Calculated properties

Formula & System & Method & Remark & Transition level above valence band of 4H-SiC (+1/0) [eV] \\
\hline
C dangling bond (backed by three C, a C on a Si site of the top layer) with added S near the interface of SiO2 on the polar faces of 4H-SiC (model 4) & 1.1 Å deep in 4H-SiC, interface 1, Si-face (0001) 4H-SiC/SiO₂ & DFT-HSE06 & one site in one model; a lower structure may be missing; a nearby site is lower; a lower state of another sort isn't counted; its depth differs with its charge; this method missed its lab check & 0.07 \\